Computed values

compound & space group & case & theory & result \\
\hline
W2Al & I4/mcm & - & HSE12s & volume 15.1 Å³ per atom \\
tetragonal Al$_2$AuNb & #123 & -2% biaxial strain in the (100) plane & optB88-vdW & volume 16.0 Å³ per atom \\
hexagonal IrLaZn & #187 & - & SOGGA & elastic constant C44 30.11 GPa \\
rhombohedral Al$_5$P$_2$Sb$_3$ & #160 & - & HSE06 & calculated smallest direct gap 1.038 eV; hole mass (harmonic mean over directions) 0.253 m_e \\
rhombohedral CdO$_8$Zn$_3$ & #148 & - & MACE-MPA-0 (machine-learned potential) & volume 10.9 Å³ per atom \\
tetragonal BrCl$_5$Cs$_2$Mn & #107 & - & MACE-MPA-0 (machine-learned potential) & lowest optical phonon at the zone centre (negative if imaginary) 39.39 cm⁻¹ \\
Rb2KWS4 & I-42m & - & PET-MAD-S 1.6 (machine-learned potential) & highest zone-centre vibration of the computed cell 421.1 cm⁻¹ \\
InGa3AlP5 & Imm2 & - & PET-OMat-S (machine-learned potential) & elastic Debye temperature 399.2 K \\